First-principles data

[hybrid DFT (HSE06)] trigonal Na2CdSTe [#156]: V/N = 27 Å³ per atom
[TASK] tetragonal Na2InAlSe4 [#82]: CBM effective mass = 0.51 m₀
[DFT (r2SCAN)] trigonal AgAlTe2 (silver aluminium telluride) [#156]: density = 5.995 g/cc, ⟨d_NN⟩ = 2.762 Å, unit-cell edge length a = 4.074 Å, c lattice constant = 7.517 Å, avg. 1NN shell distance (Te site) = 2.834 Å
[DFT (r2SCAN)] monoclinic Y10PN [#10]: bulk modulus B_0 = 47 GPa